First-principles data

At the hybrid DFT (HSE06) level, a Zn atom (bonded to 4 O at 1.89 to 2.08 Å and 1 F at 2.18 Å; bonded to the added F; 6.6 Å into the amorphous InGaZnO4 from the interface) at Sn on Ga's site with added F (charge 0; 5.0 Å into the amorphous InGaZnO4 from the interface) in a stack of a-SiO₂ on a-InGaZnO₄ (model 2) (remark: one small model of the interface) shows a net charge on Zn from ground-state IAO population analysis of 1.53 e.